1. AsSScSe2 (space group P2_1/m): HSE06 limited conduction-band DOS effective mass from HSE06 0.42 mₑ
2. AsGa5N6 (space group Cmc2_1), carriers: electrons: HSE06 limited conduction-band DOS effective mass from HSE06 0.63 mₑ